Q: What does rev-vdW-DF2 give for the reaction cyclo[C(CH2CH3)CH(O)CHCHCH]* → cyclo[C(CHCH3)CH(O)CHCHCH]* + H* on Rh(100) (remark: not checked against measurements)?
A: The Δ_rE for separately adsorbed species is -0.13 eV.